Simulation summary

compound  symmetry  system  functional  result
tetragonal ordered Hf0.75Zr0.25SiO4  P-4m2  -  DFT-r2SCAN  density 6.36 g/cm³; energy above competing phases 0 meV/atom; cohesive energy 7.15 eV/atom
monoclinic lithium lutetium copper selenide (LiLu2CuSe4)  Pm  (010) surface  r2SCAN+rVV10  surface energy 0.8 J/m²
BiGeTe3  R-3  neutral Ge vacancy  r2SCAN+rVV10  change of the net moment by a vacancy 0.00 μB
NiV2O6  P-1  -  DFT-r2SCAN  net magnetic moment 0.0 μB per atom
trigonal C6Ga3Hf9InSbZr  P3m1  -  DFT-PBEsol  shear modulus 94 GPa; Young's modulus 232 GPa
orthorhombic B3Ge2Mn8  Pmmn  -  DFT-r2SCAN  volume 12 Å³ per atom
(10-12) Hf2NSn MAX phase surface  -  -  DFT-r2SCAN  surface energy 1.4 J/m²
Na3CuMgMo3O12  Ia-3  -  DFT-r2SCAN  net magnetic moment 0.0 μB per atom
monoclinic thallium zinc telluride (Tl2Zn5Te6)  Pm  -  r2SCAN+rVV10  net magnetic moment 0.0 μB per atom
monoclinic copper vanadium oxide (Cu3VO4)  C2/c  -  DFT-r2SCAN  shear modulus 23 GPa; Young's modulus 64 GPa
orthorhombic vanadium boride (V5B6)  Cmmm  -  DFT-r2SCAN  resistivity times mean free path 11.9 10⁻¹⁶ Ω m²; resistivity times mean free path, along the best axis 11.2 10⁻¹⁶ Ω m²; resistivity times mean free path, along the worst axis 12.4 10⁻¹⁶ Ω m²; spin polarisation of the current, negative for the minority spin 0.00 %
orthorhombic lead rhodium oxide (PbRh3O6)  Cmcm  -  DFT-r2SCAN  density 7.25 g/cm³; energy above competing phases 67 meV/atom; cohesive energy 4.57 eV/atom; states at Fermi level 0.39 per eV per atom